{"compound": "bismuth oxyselenide", "space_group": "I4/mmm", "system": "(101) slab, 11.1 Å film", "method": "PBEsol", "surface energy [J/m2]": 0.5}
{"compound": "Ta2Se", "space_group": "P4/nmm", "method": "RPBE", "remark": "doubtful: it includes the strain energy of another functional's geometry", "formation energy [eV/atom]": -0.3}
{"compound": "Sr2Hf7O16", "space_group": "R-3", "system": "Sc substituting for Hf (6-fold site), 1 in 7", "method": "PBE", "remark": "doubtful: the moment doesn't fit the electron count, so bands are partly filled on this k-mesh", "net spin moment of the cell [μB]": 0.873, "largest spin moment on one atom [μB]": 0.083}
{"compound": "Li₂Al₂SiGe₃O₁₂", "space_group": "P1", "method": "PBE", "electron effective mass [m_e]": 0.44}
{"compound": "Pt₄GeSi₃", "space_group": "Pm", "method": "PBE", "volume [Å³/atom]": 16}
{"compound": "InGaPSb", "space_group": "P3m1", "system": "(112̄0) slab, 8.4 Å film", "method": "PBEsol", "ionization potential [eV]": 5.0}
{"compound": "Ta₂VC₃", "space_group": "Immm", "system": "(001) slab, 13.8 Å film", "method": "r2SCAN", "work function [eV]": 4.0}
{"compound": "ferrite (iron)", "system": "(001) slab, 5.7 Å film", "method": "r2SCAN", "density of states within about 0.2 eV of the Fermi level [states/eV per atom]": 0.974, "spin polarisation near the Fermi level [%]": -70.26, "largest spin moment on one atom [μB]": 3.188}
{"compound": "WSSe", "system": "neutral Se vacancy (site 3 of 3) in a sheet, 27-atom cell", "method": "PBE", "calculated widest gap near the Fermi level [eV]": 1.176, "calculated gap between filled and empty levels [eV]": 1.176}
{"compound": "InGaAl₂N₄", "space_group": "P4̄2m", "system": "neutral In vacancy (V_In), 32-atom cell", "method": "PBEsol", "mean outward shift of the defect site's first shell of neighbours [Å]": 0.041, "largest shift of a host atom [Å]": 0.046}
{"compound": "Cd₄HgSSe₄", "space_group": "R3m", "method": "PBEsol", "formation energy [eV/atom]": -0.5}
{"compound": "GeHfSn₂O₈", "space_group": "P4̄m2", "method": "PBEsol", "electron effective mass [m_e]": 0.70}